H-covered Si(001)-(2×1) with rebonded SB step edges, apart from the reacting sites, reaction GeH3* + H* → GeH2* + H2(g) (elimination from an adsorbed fragment; the group's H leaves with the other site's H, and its Ge atom bonds to that site) at two neighbouring rebonded atoms at a step's foot (Si-GeH3 and Si-H), 4.73 nm² cell by HSE06-D3(BJ)//r2SCAN+rVV10 (remark: not checked against measurements) -> forward activation energy 2.77 eV, energy barrier of the reverse surface reaction, from adsorbed products 1.73 eV
amorphous SiO2 with an OH coverage of 4.1 nm⁻², etch step (*O)2SiF2 + HF(g) → (*O)SiF3 + *OH (HF breaking the Si-O back bond; once the site has reacted with 1 HF), at a site where one Si atom starts bonded to F at 1.57, F at 1.58, O at 1.59, O at 1.61 Å, 1.45 nm² cell by ωB97M-V//r2SCAN+rVV10 (remark: r2SCAN+rVV10 missed its lab check on barriers; one patch of a glass that a learned potential made; one site of one small amorphous model; the surface is metastable, as it has a lower form) -> activation energy from the adsorbed state 1.43 eV, transition-state energy relative to the separated reactants 0.82 eV, reverse activation energy 1.44 eV